Simulation summary

1. amorphous multicomponent oxide with In, Ga and Zn cations in a mole ratio of 4:2:3, Zn atom (bonded to 4 O; 2.89 Å from the defect) at an O vacancy with one H 3.4 Å away (charge -1; as H on metal; the missing O was bonded to 1 In, 1 Ga and 2 Zn; the metals nearest to the vacant site are In at 1.4 Å, In at 2.1 Å, In at 2.1 Å, Zn at 3.0 Å and Ga at 3.4 Å): r²SCAN (remark: such values missed their lab check; a learned potential made the glass; metals trap two of the electrons, and in HSE06 such forms are almost never as stable as charge +1) nuclear quadrupole coupling constant C_Q of ⁶⁷Zn 36.9 MHz, η_Q 0.35
2. the gas-phase abstraction WH2Cp2 + F → WHCp2 + HF: ωB97X-D3(BJ) entropy change of the reaction at 298 K and 1 bar 25.4 J/(mol K), zero-point energy correction to the reaction enthalpy -1.6 kJ mol⁻¹